DFT results

1. clean Ru(0001) surface, reaction CoCp(CO)2 → C7H4CoO2* + H* (by C-H scission; CoCp(CO)2 = dicarbonyl(cyclopentadienyl)cobalt), in-plane cell area 1.01 nm²: r2SCAN+rVV10 (remark: not checked against measurements) ΔE<sub>r</sub> for forming the adsorbed products from the non-interacting reactants -3.81 eV
2. the reaction CN* → C* + N* on Ni/Si-terminated NiSi(111): optB88-vdW//rev-vdW-DF2 (remark: not checked against measurements; the surface itself rearranges) reaction energy for separately adsorbed reactants and products -0.09 eV